First-principles data

L12 Fe3Ga (Pm-3m), neutral Ga vacancy, Ga-rich by r²SCAN → formation energy before relaxation 2.73 eV, net moment change 2.1 μB
Cr3SnN (100) surface (P-4m2), outermost layer CrSn, subsurface Cr2N and, on the other side, outermost layer Cr2N, subsurface CrSn by r²SCAN → γ_avg 1.13 J/m2, mean direction-averaged surface stress (tensile positive) 2.3 N/m
Sc2SiS (001) surface (Cmcm), outermost layer Sc2SiS, subsurface Sc2SiS by r²SCAN → half the trace of the surface stress tensor (tensile positive) 1.5 N/m
kawazulite (Bi2Te2Se), selenium-site nitrogen by HSE06 → acceptor ionization energy (−1/0) 0.00 eV, Ec − ε(−1/0) 0.71 eV